Simulation summary

| Crystal | Symmetry | System | Functional | Calculated largest eigenvalue gap in the neighborhood of the Fermi level [eV] | Calculated ε(lowest unoccupied) − ε(highest occupied) [eV] |
|---|---|---|---|---|---|
| Na<sub>2</sub>TaBiO<sub>6</sub> | R3 | cadmium incorporated on the sodium sublattice (CdNa) (site 2 of 2), substituted fraction x = 1/8 | TASK | 2.055 | 0.000 |